DFT results

When the reaction O-H* + Hf(MeCp)2Me2 → O-Hf(MeCp)2Me* + CH4 (Hf(MeCp)2Me2 = dimethylbis(methylcyclopentadienyl)hafnium) at a full inhibitor layer of acetylacetone (enol) (bound by Hacac + OH* → C5H7O2* + H2O; 3.3 per nm²), less one molecule per cell, on amorphous HfO2 with 6.7 OH per nm² (1.19 nm² cell, gas at 10 Pa) is calculated with transition-state theory on rev-vdW-DF2//r²SCAN+rVV10 (remark: not checked against measurements; a surface atom is drawn up, over an unknown barrier; an unconfirmed saddle; one patch of a glass that a learned potential made; with estimated vibrations), the log10 of the site-normalised net rate (s⁻¹) at 150 °C, parallel reactions not considered is -17.1, the log10 of the site-normalised net rate (s⁻¹) at 250 °C, parallel reactions not considered is -14.5 and the log10 of the site-normalised net rate (s⁻¹) at 350 °C, parallel reactions not considered is -12.6.
When the reaction [C6H17N2Si]* + HfCp2Me2 → Me* + [C6H17N2Si]Hf(C5H5)2Me* (HfCp2Me2 = bis(cyclopentadienyl)dimethylhafnium) at a full inhibitor layer of bis(dimethylamino)dimethylsilane (bound by SiMe2(NMe2)2 → SiC6H17N2* + ½ H2; 1.9 per nm²), less one molecule per cell, on bare Ru(0001) surface (1.57 nm² supercell, gas pressure 10 Pa) is calculated with transition-state theory on optB88-vdW//r²SCAN+rVV10 (remark: not checked against measurements; from a constrained structure, not a true saddle; the product can fall back, so it assumes a further step that takes 1 s; with estimated vibrations), the log10 of the site-normalised net rate (s⁻¹) at 150 °C, parallel reactions not considered is -17.6, the log10 of the site-normalised net rate (s⁻¹) at 250 °C, parallel reactions not considered is -16.4 and the log10 of the site-normalised net rate (s⁻¹) at 350 °C, parallel reactions not considered is -16.1.
When the reaction MoCl5 → MoCl4* + Cl* at a full inhibitor layer of aniline (bound by aniline → C6H6N* + ½ H2; 2.7 per nm²) on bare W(110) surface (1.48 nm² supercell, gas pressure 10 Pa) is calculated with transition-state theory on r²SCAN+rVV10 (remark: not checked against measurements; from a constrained structure, not a true saddle; other bonds change too; the inhibitors move aside, over an unknown barrier; the product can fall back, so it assumes a further step that takes 1 s; with estimated vibrations), the log10 of the site-normalised net rate (s⁻¹) at 250 °C, parallel reactions not considered is -0.5, the log10 of the site-normalised net rate (s⁻¹) at 400 °C, parallel reactions not considered is -0.2 and the log10 of the site-normalised net rate (s⁻¹) at 550 °C, parallel reactions not considered is 0.0.
When the reaction Ru(cymene)(chd·H)* + H2 → RuH(cymene)* + chd·H2 on amorphous SiO2 with 4.1 OH per nm², carrying the product of O-H* + Ru(cymene)(chd) → O-Ru(cymene)(chd·H)* (1.45 nm² cell, gas at 10 Pa) is calculated with transition-state theory on r²SCAN+rVV10 (remark: not checked against measurements; a higher saddle may lie on the way; a lower path may exist; a structure isn't fully relaxed; one patch of a glass that a learned potential made; the precursor's own reaction is doubtful; the slab has a lower form; with estimated vibrations), the log10 of the site-normalised net rate (s⁻¹) at 150 °C, parallel reactions not considered is -12.1, the log10 of the site-normalised net rate (s⁻¹) at 250 °C, parallel reactions not considered is -9.2, the log10 of the site-normalised net rate (s⁻¹) at 350 °C, parallel reactions not considered is -7.3 and the log10 of the site-normalised net rate (s⁻¹) at 450 °C, parallel reactions not considered is -5.9.
When the reaction [C4H9S]* + MoCl5 → Cl* + [C4H9S]MoCl4 at a full inhibitor layer of butanethiol (bound by BuSH → C4H9S* + ½ H2; 5.9 per nm²), less one molecule per cell, on bare Cu(100) surface (1.01 nm² supercell, gas pressure 10 Pa) is calculated with transition-state theory on r²SCAN+rVV10 (remark: not checked against measurements; from a constrained structure, not a true saddle; the adsorbed precursor is ionized, so this holds only at about one per cell; the reference layer relaxed to a lower form; the top may be a constrained point on the way into the layer; with estimated vibrations), the log10 of the site-normalised net rate (s⁻¹) at 250 °C, parallel reactions not considered is -4.4, the log10 of the site-normalised net rate (s⁻¹) at 400 °C, parallel reactions not considered is 0.8 and the log10 of the site-normalised net rate (s⁻¹) at 550 °C, parallel reactions not considered is 3.7.
We ran transition-state theory on rev-vdW-DF2//r²SCAN+rVV10 on the reaction [C2H6N]* + RuCpEt(CO)2 → [C2H6N]Ru(C5H5)Et(CO)* + CO (RuCpEt(CO)2 = dicarbonyl(cyclopentadienyl)(ethyl)ruthenium) at a full inhibitor layer of bis(dimethylamino)dimethylsilane (bound by SiMe2(NMe2)2 → SiC4H12N* + C2H6N*; 1.1 per nm²), less one molecule per cell, on clean TiN (100) facet (1.78 nm² supercell, gas pressure 10 Pa) (remark: not checked against measurements; an unconfirmed saddle; with estimated vibrations) and found that its log10 of the site-normalised net rate (s⁻¹) at 150 °C, parallel reactions not considered is -20.0, its log10 of the site-normalised net rate (s⁻¹) at 250 °C, parallel reactions not considered is -16.5 and its log10 of the site-normalised net rate (s⁻¹) at 350 °C, parallel reactions not considered is -14.2.
We ran transition-state theory on rev-vdW-DF2//r²SCAN+rVV10 on the reaction Ru(tmm)(CO)3 → Ru(tmm)(CO)2* + CO (Ru(tmm)(CO)3 = tricarbonyl(trimethylenemethane)ruthenium) on amorphous MoO3 with 4.1 OH per nm² (a model of molybdenum's native oxide) (1.46 nm² cell, gas at 10 Pa) (remark: this method missed its lab check on sticking probabilities; an approximate top, which may be no true saddle; its electronic state is in doubt; one patch of a glass that a learned potential made) and found that its log10 of the site-normalised net rate (s⁻¹) at 150 °C, parallel reactions not considered is -10.6, its log10 of the site-normalised net rate (s⁻¹) at 250 °C, parallel reactions not considered is -8.5, its log10 of the site-normalised net rate (s⁻¹) at 350 °C, parallel reactions not considered is -7.1 and its log10 of the site-normalised net rate (s⁻¹) at 450 °C, parallel reactions not considered is -6.0.